1. a-InGaZnO₄ model prepared by cooling at 3 K/ps, O atom (bonded to 1 Ga and 3 Zn; 2.84 Å from the defect) at an O vacancy holding one H (charge -1; as H on metal; the missing O was bonded to 1 Ga and 3 Zn; nearest metals Zn at 2.0 Å, Ga at 2.0 Å, In at 2.1 Å, Zn at 2.8 Å and Ga at 2.9 Å): DFT-r2SCAN (remark: such values missed their lab check; a learned potential made the glass; metals trap two of the electrons, and in HSE06 such forms are almost never as stable as charge +1) ¹⁷O quadrupolar coupling constant C_Q -2.16 MHz, asymmetry η_Q of the quadrupole coupling tensor 0.61